Calculated properties

Ge₂SiSn (P4̄m2) by HISS → highest zone-centre vibration of the computed cell 399.7 cm⁻¹, energy of mixing from SiGe and SnGe in the F-43m structure 51.36 meV/atom
MoN2 (P-6m2), at 16 GPa by GLLB-SC → computed band gap 1.49 eV
Cl₄KNaTl₂ (P2/m) by GGA-PBEsol → lowest optical phonon at the zone centre (negative if imaginary) 29.70 cm⁻¹, mean electronic relative permittivity 3.377, long-wavelength refractive index (mean over directions) 1.838
CsRb3Ni2O4 (Amm2) by BEEF-vdW → volume 25.5 Å³/atom
Co₂MoTa₃ (Fmm2) by HSE06 (remark: doubtful: it includes the strain energy of another functional's geometry) → formation energy 0.03 eV/atom
In2GaAlAs4 (Cm) by r2SCAN+D3(BJ) (remark: doubtful: it includes the strain energy of another functional's geometry) → formation energy -0.41 eV/atom
Ca₄SSe₂Te (P4̄m2) by GGA-PBEsol → mean electron effective mass 0.30 m_e
Cl₄Na₂Pb (Cmmm) by LDA (remark: doubtful: it includes the strain energy of another functional's geometry) → formation energy -1.63 eV/atom